fully strained Al<sub>0.25</sub>Ga<sub>0.75</sub>N epilayer on GaN(0001), Ga atom (bonded to 3 N at 1.93 Å; 2.0 Å from the defect's centre; 6.2 Å into the GaN from the interface at the Ga face (0001) of GaN) at an N vacancy (charge +1; 6.2 Å into the GaN from the interface at the N face (000-1) of GaN) in a stack by HSE06 ΔSCF (remark: atoms' shifts narrowly missed their lab check; one small model of the interface; the alloy is an ordered stand-in) => E<sub>B</sub>(Ga 2p, with defect) − E<sub>B</sub>(Ga 2p, same atom without defect) 0.62 eV
MgAl<sub>2</sub>O<sub>4</sub> spinel, beryllium on the magnesium site (BeMg), under the most favourable growth conditions for the dopant, Δμ_Be = -0.36 eV and Δμ_Mg = -0.42 eV relative to the elemental phases by r2SCAN with HSE06 band edges (remark: not checked against measurements) => defect formation energy of the +2 charge state for E<sub>F</sub> at the valence band edge 0.14 eV, defect formation energy of the 0 charge state for E<sub>F</sub> at the valence band edge 0.67 eV, defect formation energy with E<sub>F</sub> halfway between the VBM and CBM 0.67 eV
amorphous In-Ga-Zn-O (In:Ga:Zn = 2:1:2), O atom (bonded to 3 In and 1 Zn; 3.44 Å from the defect) at interstitial H (charge -1; as a hydroxyl; nearest metals Zn at 2.5 Å, In at 2.7 Å, In at 2.8 Å, In at 3.0 Å and Zn at 3.1 Å) by HSE06 on r2SCAN geometries (remark: such values missed their lab check; a learned potential made the glass; metals trap two of the electrons, and in HSE06 such forms are almost never as stable as charge +1; includes a lasting rearrangement of the glass) => ¹⁷O quadrupolar coupling constant C_Q -2.49 MHz
HfZrO4 (Pc), N on O's site next to Si on Hf's site, polar orthorhombic phase, Hf and Zr in alternate (001) planes, charge +2, spin 1/2, on the O site with 2 Hf and 2 Zr at a mean 2.19 Å, about C1 symmetry, nucleus: O with 1 Si at 1.64 Å, 1 Hf at 2.16 Å and 1 Zr at 2.41 Å, 2.54 Å from the atom with the most spin by r2SCAN on HSE06 geometries => ¹⁷O NQCC -3.73 MHz, spin-up minus spin-down electron count in the atom's Voronoi cell 0.018 electrons
the reaction Si2H6* → 2 SiH3* on Si-terminated C54-TiSi2(111) precovered with 1.7 C6H6 per nm², 1.82 nm² cell by rev-vdW-DF2 (remark: this method missed its lab check on clean surfaces' barriers; an adsorbed state may be short-lived; it may split as it lands; the saddle is mainly another motion than the bond's breaking; further bonds break past the saddle) => forward barrier E<sub>a</sub>,fwd, referenced to the adsorbed reactant 0.15 eV
Si–O bond breaking by OH⁻ in aqueous solution for Si(CH<sub>2</sub>CH<sub>2</sub>CF<sub>3</sub>)(OH)<sub>2</sub>–OSiH<sub>3</sub>, a cluster model of a low-k dielectric film or silane monolayer, 1 M etchant, 3 more waters treated explicitly, associative channel by ωB97M-V/C-PCM//B3LYP-D4 (remark: this method missed its lab check) => Gibbs free energy barrier at 25 °C (largest rise from the reactants or any preceding minimum) 49.2 kJ mol⁻¹, lg(k/s⁻¹) per bond from Eyring theory at 25 °C and c(etchant) = 1 mol/L 4.2
Ti<sub>2</sub>CN (I4<sub>1</sub>/amd, no. 141), interstitial boron diffusion, in the (001) plane, along the fastest direction, B<sub>2</sub>H<sub>6</sub> and H<sub>2</sub> at 1 bar each, hypothetical dilute solid solution with no compound phases by r2SCAN + harmonic transition-state theory (remark: not checked against measurements) => log10 permeability in atoms/(m·s) at 100 °C -37.6, log10 permeability in atoms/(m·s) at 400 °C -8.6, log10 permeability in atoms/(m·s) at 800 °C 4.9
Si(001) with an overlayer of SiO<sub>2</sub>, Si atom (bonded to 1 H at 1.45 Å, 1 O at 1.66 Å and 2 Si at 2.34 to 2.36 Å; bonded to the added H; 0.7 Å into the Si from the interface) at a regular Si-Si bond with added 2 H (charge 0; 1.2 Å into the amorphous SiO2 from the interface) in a stack by HSE06 ΔSCF (remark: atoms' shifts narrowly missed their lab check; one small model of the interface; the frozen core made Si's shifts 12% too large in test molecules) => Si 2p binding energy shift with respect to the average in the interior of defect-free silicon 0.94 eV
amorphous Ga-Zn oxide (Ga:Zn = 1:2), Zn atom (bonded to 4 O; 3.89 Å from the defect) at an O vacancy (charge +2; the missing O was bonded to 1 Ga and 2 Zn; nearest metals Zn at 2.1 Å, Zn at 2.1 Å, Ga at 2.5 Å, Zn at 2.9 Å and Zn at 3.3 Å) by r2SCAN (remark: such values missed their lab check; a learned potential made the glass; includes a lasting rearrangement of the glass) => ⁶⁷Zn quadrupole coupling C_Q (eQV_zz/h) -25.9 MHz, asymmetry η<sub>Q</sub> of the quadrupole coupling tensor 0.60
interstitially incorporated Y in amorphous NbN, largest interstitial voids as initial sites, relaxed, arithmetic mean over sites by PBEsol on r2SCAN geometries (remark: not checked against measurements; a learned potential made the glass; the glass settled further at some sites) => dissolution energy relative to bulk Y -1.55 eV
rutile TiO<sub>2</sub> (P4<sub>2</sub>/mnm, no. 136), fluorine-aluminum pair (FO–AlTi), charge +1, spin 1/2, about C1 symmetry, nucleus: O with 1 Al at 1.94 Å and 2 Ti at 2.16 to 2.17 Å, with the most spin by r2SCAN on HSE06 geometries => ¹⁷O NQCC -12.5 MHz, spin-up minus spin-down electron count in the atom's Voronoi cell 0.796 electrons
Mo (Im-3m), ordered alloy with Zn on 1 of 16 Mo sites, neutral Mo15Zn cell of symmetry Pm-3m, in tension along [100], other stresses relaxed by r2SCAN => deformation energy ΔE at 15% strain in tension 242.1 meV per atom
amorphous In-Ga oxide (In:Ga = 1:5), O atom (bonded to 1 In and 2 Ga; 3.66 Å from the defect) at interstitial H (charge -1; as a hydroxyl; nearest metals Ga at 2.3 Å, Ga at 2.5 Å, Ga at 2.6 Å, Ga at 2.7 Å and Ga at 2.9 Å) by HSE06 on r2SCAN geometries (remark: such values missed their lab check; a learned potential made the glass; metals trap two of the electrons, and in HSE06 such forms are almost never as stable as charge +1; includes a lasting rearrangement of the glass) => ¹⁷O quadrupolar coupling constant C_Q 5.40 MHz
Co (P63/mmc), step along [-12-10] (that of faces tilted towards (0001)) on the (10-11) surface, unreconstructed, terrace ending in a close pair of planes, one layer high, from the vicinal (10-12) surface with terraces 5.5 Å wide, lowest-energy edge termination in PBEsol, whose least coordinated atom is Co with 7 neighbours by r2SCAN+rVV10 on rescaled PBEsol geometries (remark: such dipoles came out smaller than the few measured ones) => dipole moment per step-edge period μ<sub>step</sub> (positive for a work function decrease) 0.091 D
ZrN (Fm-3m), He trapped at a vacancy of Zr, He next to 6 N, including the vacancy's formation, He taken from He gas, removed Zr referred to the pure element by PBEsol on rescaled r2SCAN geometries (remark: not checked against measurements) => heat of solution without zero-point correction 3.94 eV, energy of solution corrected for zero-point vibrations using r2SCAN frequencies 4.03 eV
AlSb (F-43m, no. 216), Al PKA, struck atom bonded to 4 Sb, 20.6 eV transferred, single event, 144 atoms per cell, 0 K, initial momentum along [-1 0.15 0.55], 46° off the direction to a bonded atom, Sb lying 5.0 Å downrange at a lateral offset of 1.2 Å by r2SCAN molecular dynamics => time of maximum potential energy 228.4 fs, PKA displacement at the potential energy maximum 3.67 Å, d<sub>min</sub>(Al–Al) reached in the cell 2.01 Å, d<sub>min</sub>(Al–Sb) reached in the cell 1.76 Å, d<sub>min</sub>(Sb–Sb) reached in the cell 2.85 Å
ZB GaAs, silicon-copper pair (SiAs–CuGa), charge state -1 by r2SCAN => net Bader charge of one gallium atom located 4.9 Å from the centre of the defect 0.66 e
cubic GaSb, antimony vacancy (VSb), total magnetic moment 0 μB for q = +1 and 1 μB for q = 0 by DD-r2SCAN + one-dimensional multiphonon theory with HSE06 coupling (remark: one charge is never the lowest (negative U); the carrier changes its orbital on the way; one vibration describes it poorly; from an extrapolated curve; other routes probably dominate; such values missed their lab check badly, and real capture can be far faster) => σ<sub>n</sub>(T = 300 K) for direct multiphonon capture of an electron at a defect of charge +1 4.9e-15 cm²
Mo(CO)6 on free-standing single-layer h-BN, coverage 0.74 per nm², intact by r2SCAN+rVV10 => E<sub>def</sub>,surf 0.00 eV, molecular deformation energy on adsorption 0.01 eV, interaction energy of the deformed adsorbate and surface -0.39 eV, change in nonlocal dispersion energy on adsorption -0.29 eV
wurtzite BeO with 8.33% Zn on the cation sublattice, stress-free, single Be<sub>44</sub>Zn<sub>4</sub>O<sub>48</sub> special quasirandom structure, lowest-barrier path found without constraints for polarization reversal in 48 formula units by PBEsol (remark: not checked against measurements) => switching barrier E<sub>b</sub> 52.3 meV per formula unit
amorphous In-Ga-Zn-O (In:Ga:Zn = 3:1:1), In atom (neighbours O at 2.12, 2.17, 2.17, 2.20 and 2.36 Å; H at 1.93 Å; nearest metal In at 3.16 Å; 1.93 Å from the defect) at an O vacancy holding two H (charge +2; as one H on metal and a hydroxyl; the missing O was bonded to 3 In and 1 Zn; nearest metals In at 2.1 Å, In at 2.2 Å, Zn at 2.7 Å, In at 2.7 Å and Zn at 2.9 Å) by LAK ΔSCF on r2SCAN geometries (remark: not checked against measurements; a learned potential made the glass; without the cell's charged background, about 0.2 eV higher per unit of positive charge) => In 3d binding energy relative to the average for indium in the defect-free film 0.06 eV
hydroxylated monoclinic HfO2(-111), with 2.3 terminal OH and 2.3 bridging OH per nm², band of the torsion of OH bonded to Hf (mixed with the motion of the slab's own bonds; one mode per cell) at the reacting site before the step O-H* + TaCl5 → O-TaCl4* + HCl, 1.3 nm² cell by PBEsol (remark: such values missed their lab check in r2SCAN+rVV10; less sure, as it couples to atoms that were held) => harmonic vibrational frequency 553 cm^-1
elementary step *CH<sub>2</sub>C → *CHC + *H on the Ni/Si-terminated (010) facet of NiSi in the cell setting with b < a < c by harmonic transition-state theory on rev-vdW-DF2 (remark: this method missed its lab check on barriers) => log10 of the rate constant of the forward reaction in s⁻¹ at 200 °C -0.2, log10 of the rate constant of the forward reaction in s⁻¹ at 300 °C 2.2, log10 of the rate constant of the forward reaction in s⁻¹ at 400 °C 3.8, log₁₀(k_−1/s⁻¹), reverse step, per site with θ = 1 for each reacting adsorbate, T = 300 °C 6.9
initially bare Si(100), with buckled dimers (p(2×2)), then modified (added HBr: 6.8 per nm²), recoil ejection of Br from the surface, kick along the outward normal to the Br atom, which has 1 Br-Si bond to the surface and is outermost, 1.18 nm² cell at 0 K by r2SCAN molecular dynamics (remark: this method missed its lab check on differences between elements' cohesive energies; may be off, as the trajectory didn't conserve energy well) => E<sub>th</sub> (Br ejected as Br<sub>2</sub>(SiH)) 4.00 eV